Si (silicon), Co at a substitutional site, charge -2, spin 3/2, about Td symmetry, nucleus: Si with 4 Si at 2.35 to 2.36 Å, 3.84 Å from the atom with the most spin, mean of 12 alike by r²SCAN on HSE06 geometries (remark: sensitive to the k-mesh; rough, as it's sensitive to the k-mesh; the isotropic part lacks core polarization) => Fermi-contact hyperfine coupling a for silicon-29 -5.49 MHz, anisotropic ²⁹Si hyperfine constant b (A∥ = a + 2b) -0.76 MHz